Crystal	Symmetry	System	Method	Remark	Result
ordered Mg0.125Zn0.875Se	F-43m	Cu_Mg center, chemically ordered alloy, elemental reservoirs (Δμi = 0 for all species)	r2SCAN with HSE06 band edges + a polaron self-interaction correction	not checked against measurements	formation energy with Fermi level in mid gap 2.69 eV; most stable charge with Fermi level in mid gap 0.00 e
the gas-phase dissociation GeCl4(NH3) → GeCl3(NH3) + Cl	-	-	CCSD(T)//ωB97X-D3(BJ)	not checked against measurements	bond dissociation energy at 0 K 3.45 eV
amorphous SiO2 with 4.1 F per nm²	-	intact adsorbed Mo(NtBu)2(NMe2)2, coverage 0.69 per nm²	r2SCAN on r2SCAN+rVV10 geometries	one small patch, and a learned potential made the glass; the surface is metastable, as it has a lower form	shift of the vacuum level by the adsorbate (relative to the adsorbate-free surface) -1.29 eV
amorphous InGaZnO4 (cooled at 270 K/ps)	-	O atom (neighbours Zn at 1.86 Å (which has 3 O), Ga at 1.92 Å (4 O), Zn at 2.14 Å (5 O), In at 2.27 Å (5 O); 3.47 Å from the defect) at an O vacancy (charge +2; the missing O was bonded to 1 In and 2 Zn; nearest metals Zn at 2.6 Å, Zn at 2.7 Å, In at 3.1 Å, Zn at 3.5 Å and Ga at 3.6 Å)	r2SCAN with half a core hole	such values missed their lab check; a learned potential made the glass; includes a lasting rearrangement of the glass	shift of the onset of the O K-edge absorption (relative to the same atom without the defect) -0.04 eV; shift of the centroid of the O K-edge absorption (relative to the same atom without the defect) -0.02 eV
the reaction Mo((CH3)3CN)2(N(CH3)2)2(g) + 4 Si2Cl6(g) → MoSi2(s) + 6 SiCl4(g) + 2 CH3C(CH2)CH3(g) + 2 CH3NCH2(g) + 2 H2(g) + N2(g)	-	-	r2SCAN+rVV10//rev-vdW-DF2	this method missed its lab check, putting depositions too far uphill	electronic reaction energy 2.27 eV; reaction free energy with each gas at 1 bar (200 °C) -3.75 eV; reaction free energy with each gas at 1 bar (300 °C) -4.82 eV; reaction free energy with each gas at 1 bar (400 °C) -5.88 eV
amino-functionalized (001) facet of monoclinic-phase HfO2, carrying 3.8 NH2 bridges and 3.8 OH bridges per nm²	-	B atom (bonded to 3 Cl, and to O of the surface) of intact adsorbed BCl3, adsorbed at an areal density of 0.95/nm²	PBEsol ΔSCF on r2SCAN+rVV10 geometries	its lab check passed, but had no case like this; the surface is metastable, as it has a lower form	core-level B 1s binding energy (from the vacuum level of the adsorbate-free surface, calibrated to one measured line) 197.30 eV
amorphous Al2O3 on (-201) β-Ga2O3	-	Ga atom (bonded to 5 O at 1.81 to 2.09 Å; 2.5 Å from the defect's centre; 0.1 Å into the β-Ga2O3 from the interface) at interstitial H (charge +1; 0.1 Å into the amorphous Al2O3 from the interface) in a stack	hybrid DFT (HSE06)	one small model of the interface; the glass has partly ordered	intrinsic-atomic-orbital (IAO) charge of Ga (ground state) 1.16 e
intergranular diffusion of F in fcc Rh along the (321)[-111] symmetric tilt CSL boundary (Σ7)	-	-	DFT-PBEsol	the same calculation in r2SCAN missed its lab check	energy of the substitutional F above the most stable state of F there 0.00 eV; energy of the pair of substitutional F and a vacancy on Rh sites above the most stable state of F there 0.47 eV; energy of the interstitial F above the most stable state of F there 0.66 eV
atomic Si on the Al-terminated NiAl(100) surface	-	1.5 Si atoms/nm², most stable site	rev-vdW-DF2	-	height of Si above the clean surface's top atoms 1.54 Å; distance from Si to the nearest Al 2.52 Å; distance from Si to the nearest Ni 2.95 Å; Bader charge of Si -1.65 e
grain boundary diffusion of F in bcc W along the Σ5(310)[001] symmetric tilt boundary	-	-	RPBE	the same calculation in r2SCAN missed its lab check	activation energy including any defect formation (along [001]) 0.56 eV; activation energy including any defect formation (along [1-30]) 1.32 eV; activation energy in the easiest direction minus the bulk's -0.58 eV; activation energy in the easiest direction minus the bulk's, plus the segregation energy -3.14 eV
the transition state of the gas-phase protolysis InCp + HI → InI + CpH	-	singlet path	ωB97X-D3(BJ)	-	H-C distance (forming bond) 1.62 Å; H-C Mayer bond order (forming bond) 0.26
diamond(111):H at full coverage (one H per topmost C atom)	-	ordered monolayer of the alkyne C14H26 (C-H* + R-C≡CH → C-CH=CHR*, R = dodecyl), 4.56 molecules per square nanometre, with 1 in the computational cell	rev-vdW-DF2	this kind of calculation missed its lab check; such changes were mostly too negative	change in work function on coating (the step in the vacuum level, with no band bending) -0.44 eV